DFT results

crystal, system, method, remark, result
an isolated pair of neutral F and W atoms, "lowest electronic state found, relative to the separate atoms", scalar-relativistic PBE0, "not checked against measurements; lacks spin-orbit coupling, which matters here", potential energy of interaction with the atoms 1.4 Å apart 1.890 eV; potential energy of interaction with the atoms 1.5 Å apart -1.513 eV; potential energy of interaction with the atoms 1.6 Å apart -3.383 eV
free pair of neutral calcium and molybdenum atoms, "lowest state found, referenced to the free atoms", scalar-relativistic PBE0, not checked against measurements, potential energy of interaction with the atoms 2 Å apart 1.958 eV; potential energy of interaction with the atoms 2.2 Å apart 0.981 eV; potential energy of interaction with the atoms 2.4 Å apart 0.507 eV; potential energy of interaction with the atoms 2.6 Å apart 0.057 eV; potential energy of interaction with the atoms 2.8 Å apart -0.330 eV
free pair of neutral tungsten and rhenium atoms, "lowest state found, referenced to the free atoms", scalar-relativistic Hartree-Fock, not checked against measurements, potential energy of interaction with the atoms 0.45 Å apart 7335.1 eV; potential energy of interaction with the atoms 0.5 Å apart 5152.4 eV; potential energy of interaction with the atoms 0.6 Å apart 2600.0 eV; potential energy of interaction with the atoms 0.7 Å apart 1404.5 eV; potential energy of interaction with the atoms 0.8 Å apart 794.9 eV; potential energy of interaction with the atoms 0.9 Å apart 462.4 eV
free pair of neutral vanadium and gold atoms, "lowest state found, referenced to the free atoms", scalar-relativistic MP2, not checked against measurements, potential energy of interaction with the atoms 0.8 Å apart 418.6 eV; potential energy of interaction with the atoms 0.9 Å apart 250.5 eV; potential energy of interaction with the atoms 1 Å apart 153.5 eV; potential energy of interaction with the atoms 1.1 Å apart 95.12 eV; potential energy of interaction with the atoms 1.2 Å apart 59.18 eV; potential energy of interaction with the atoms 1.3 Å apart 36.77 eV
free pair of neutral antimony and bismuth atoms, "lowest state found, referenced to the free atoms", scalar-relativistic LDA, not checked against measurements, potential energy of interaction with the atoms 0.9 Å apart 583.7 eV; potential energy of interaction with the atoms 1 Å apart 369.5 eV; potential energy of interaction with the atoms 1.1 Å apart 235.5 eV
free pair of neutral nickel and tellurium atoms, "lowest state found, referenced to the free atoms", scalar-relativistic LDA, not checked against measurements, potential energy of interaction with the atoms 0.7 Å apart 665.0 eV; potential energy of interaction with the atoms 0.8 Å apart 406.0 eV; potential energy of interaction with the atoms 0.9 Å apart 251.1 eV; potential energy of interaction with the atoms 1 Å apart 152.7 eV; potential energy of interaction with the atoms 1.1 Å apart 92.87 eV; potential energy of interaction with the atoms 1.2 Å apart 57.29 eV
free pair of neutral iron and molybdenum atoms, "lowest state found, referenced to the free atoms", scalar-relativistic LDA, not checked against measurements, potential energy of interaction with the atoms 0.25 Å apart 11050.9 eV; potential energy of interaction with the atoms 0.3 Å apart 7175.5 eV; potential energy of interaction with the atoms 0.35 Å apart 4786.6 eV; potential energy of interaction with the atoms 0.4 Å apart 3333.2 eV; potential energy of interaction with the atoms 0.45 Å apart 2380.2 eV; potential energy of interaction with the atoms 0.5 Å apart 1737.2 eV
pair of neutral Ba atoms in vacuum, "lowest state found, referenced to the free atoms", scalar-relativistic ωB97M-V, not checked against measurements, potential energy of interaction with the atoms 1.4 Å apart 95.51 eV; potential energy of interaction with the atoms 1.5 Å apart 69.70 eV; potential energy of interaction with the atoms 1.6 Å apart 50.09 eV; potential energy of interaction with the atoms 1.8 Å apart 26.47 eV; potential energy of interaction with the atoms 2 Å apart 13.93 eV; potential energy of interaction with the atoms 2.2 Å apart 7.292 eV
an isolated pair of neutral Sn and Ta atoms, "lowest electronic state found, relative to the separate atoms", scalar-relativistic r2SCAN, not checked against measurements, potential energy of interaction with the atoms 0.9 Å apart 437.7 eV; potential energy of interaction with the atoms 1 Å apart 276.9 eV
free pair of neutral scandium and selenium atoms, "lowest state found, referenced to the free atoms", scalar-relativistic Hartree-Fock, not checked against measurements, potential energy of interaction with the atoms 0.25 Å apart 7789.2 eV; potential energy of interaction with the atoms 0.3 Å apart 5071.9 eV; potential energy of interaction with the atoms 0.35 Å apart 3500.0 eV; potential energy of interaction with the atoms 0.4 Å apart 2510.2 eV; potential energy of interaction with the atoms 0.45 Å apart 1765.4 eV; potential energy of interaction with the atoms 0.5 Å apart 1266.4 eV
an isolated pair of neutral F and K atoms, "lowest electronic state found, relative to the separate atoms", scalar-relativistic MP2, not checked against measurements, potential energy of interaction with the atoms 0.9 Å apart 50.42 eV; potential energy of interaction with the atoms 1 Å apart 31.61 eV; potential energy of interaction with the atoms 1.1 Å apart 20.44 eV; potential energy of interaction with the atoms 1.2 Å apart 13.04 eV; potential energy of interaction with the atoms 1.3 Å apart 7.566 eV; potential energy of interaction with the atoms 1.4 Å apart 3.399 eV
free pair of neutral scandium and tellurium atoms, "lowest state found, referenced to the free atoms", scalar-relativistic PBE0, not checked against measurements, potential energy of interaction with the atoms 0.25 Å apart 11131.1 eV; potential energy of interaction with the atoms 0.3 Å apart 7215.9 eV; potential energy of interaction with the atoms 0.35 Å apart 4866.3 eV; potential energy of interaction with the atoms 0.4 Å apart 3417.8 eV; potential energy of interaction with the atoms 0.45 Å apart 2485.9 eV; potential energy of interaction with the atoms 0.5 Å apart 1857.5 eV